hybrid DFT (HSE06) predicts that K on Si's site in ZrSiO4 [I41/amd] has a distance from the K atom to its nearest neighbour, O (charge -1) of 2.28 Å, a displacement of the K atom from the lattice site (charge -1) of 0.93 Å, a distance from the K atom to its nearest neighbour, O (charge -3) of 2.19 Å and a displacement of the K atom from the lattice site (charge -3) of 1.04 Å.
DFT (r2SCAN) gives one nitrogen atom introduced into the amorphous W4N structure (in one cell, at the highest saddle of the easiest endless path, with nearby atoms W 1.96, W 2.00, W 2.04, W 2.12 Å away) (remark: a learned potential made the glass) a Bader charge of N of -1.46 e, a rough partial volume of N of 7.7 Å³ and a largest displacement of a host atom (one of W) of 0.39 Å.